Q: What does EAM (force field) give for the (101) surface of Zr3Fe2Au (P4/mmm) (5.9 Å film)?
A: The surface energy per unit area is 1.91 J/m2.

Task: estimate the PBEsol result for the (010) surface of SrVO3 (P21/m) (7.9 Å film).
Answer: surface energy per unit area 0.65 J/m2

Task: estimate the r2SCAN+rVV10 result for a (11-20)-oriented ordered AlP0.25As0.75 surface (P3m1, no. 156) (thickness t = 6.0 Å).
Answer: surface energy per unit area 0.98 J/m2

Task: estimate the r2SCAN result for a (110)-oriented ZrNb2Mo surface (P4/mmm, no. 123) (thickness t = 6.8 Å).
Answer: surface energy per unit area 2.14 J/m2